crystal, space group, functional, result
Th5Sb4, "P6_3/mcm, hexagonal", "PBEsol, quasi-harmonic to first order", "αL (directional mean, 300 K, PBEsol) 9.4 ppm/K; average linear thermal expansion coefficient from 300 to 1000 K calculated with PBEsol 9.8 ppm/K; PBEsol Grüneisen parameter γ at room temperature 1.72; isochoric thermal pressure coefficient at room temperature calculated with the PBEsol functional 2.52 MPa/K"
HoPd2Ge2, "P4/nmm, tetragonal", "PBEsol, quasi-harmonic to first order", "αL (directional mean, 300 K, PBEsol) 13.0 ppm/K; average linear thermal expansion coefficient from 300 to 1000 K calculated with PBEsol 13.5 ppm/K; PBEsol Grüneisen parameter γ at room temperature 2.18; isochoric thermal pressure coefficient at room temperature calculated with the PBEsol functional 4.92 MPa/K"
Tl3BiTe3, R3c, "PBEsol, quasi-harmonic to first order", "αL (directional mean, 300 K, PBEsol) 25.0 ppm/K; PBEsol Grüneisen parameter γ at room temperature 1.77; isochoric thermal pressure coefficient at room temperature calculated with the PBEsol functional 2.21 MPa/K"
YbAu, "Pm-3m, cubic", "PBEsol, quasi-harmonic to first order", "αL (directional mean, 300 K, PBEsol) 16.2 ppm/K; average linear thermal expansion coefficient from 300 to 1000 K calculated with PBEsol 16.7 ppm/K; PBEsol Grüneisen parameter γ at room temperature 1.88; isochoric thermal pressure coefficient at room temperature calculated with the PBEsol functional 3.66 MPa/K"
ZrOsSb, "F-43m, cubic", "PBEsol, quasi-harmonic to first order", "αL (directional mean, 300 K, PBEsol) 7.5 ppm/K; average linear thermal expansion coefficient from 300 to 1000 K calculated with PBEsol 7.8 ppm/K; PBEsol Grüneisen parameter γ at room temperature 1.81"
Hg3Tl, "Pm-3m, cubic", "PBEsol, quasi-harmonic to first order", "αL (directional mean, 300 K, PBEsol) 44.4 ppm/K; PBEsol Grüneisen parameter γ at room temperature 2.82; isochoric thermal pressure coefficient at room temperature calculated with the PBEsol functional 4.63 MPa/K"
MgRuB, Fddd, "PBEsol, quasi-harmonic to first order", "αL (directional mean, 300 K, PBEsol) 6.5 ppm/K; average linear thermal expansion coefficient from 300 to 1000 K calculated with PBEsol 7.8 ppm/K; PBEsol Grüneisen parameter γ at room temperature 1.23; isochoric thermal pressure coefficient at room temperature calculated with the PBEsol functional 3.21 MPa/K"
FeB-type thorium monosilicide, -, "PBEsol, quasi-harmonic to first order", "αL (directional mean, 300 K, PBEsol) 7.9 ppm/K; average linear thermal expansion coefficient from 300 to 1000 K calculated with PBEsol 8.3 ppm/K; PBEsol Grüneisen parameter γ at room temperature 1.42"
Sm2ThAlC, "P4_2/mmc, tetragonal", "PBEsol, quasi-harmonic to first order", "αL (directional mean, 300 K, PBEsol) 4.6 ppm/K; average linear thermal expansion coefficient from 300 to 1000 K calculated with PBEsol 5.0 ppm/K; PBEsol Grüneisen parameter γ at room temperature 0.69; isochoric thermal pressure coefficient at room temperature calculated with the PBEsol functional 1.11 MPa/K"
Th3Bi4, "I-43d, cubic", "PBEsol, quasi-harmonic to first order", "αL (directional mean, 300 K, PBEsol) 10.0 ppm/K; average linear thermal expansion coefficient from 300 to 1000 K calculated with PBEsol 10.1 ppm/K; PBEsol Grüneisen parameter γ at room temperature 1.76; isochoric thermal pressure coefficient at room temperature calculated with the PBEsol functional 2.32 MPa/K"
TmIr3B2, "P6/mmm, hexagonal", "PBEsol, quasi-harmonic to first order", "αL (directional mean, 300 K, PBEsol) 8.5 ppm/K; average linear thermal expansion coefficient from 300 to 1000 K calculated with PBEsol 9.4 ppm/K; PBEsol Grüneisen parameter γ at room temperature 2.46; isochoric thermal pressure coefficient at room temperature calculated with the PBEsol functional 6.80 MPa/K"
AcPd5P3, "Cmcm, orthorhombic", "PBEsol, quasi-harmonic to first order", "αL (directional mean, 300 K, PBEsol) 11.8 ppm/K; average linear thermal expansion coefficient from 300 to 1000 K calculated with PBEsol 12.5 ppm/K; PBEsol Grüneisen parameter γ at room temperature 2.26; isochoric thermal pressure coefficient at room temperature calculated with the PBEsol functional 5.25 MPa/K"